Simulation summary

crystal & space group & system & theory & magnetic moment per atom [μ_B/atom] \\
\hline
Pd3FePt4 & P4/mmm & - & OFR2 & 0.5 \\
Ti4Cr3C2N5 & R3m & on the lattice of Hf4Cr3C2N5 & r2SCAN meta-GGA & 0.6 \\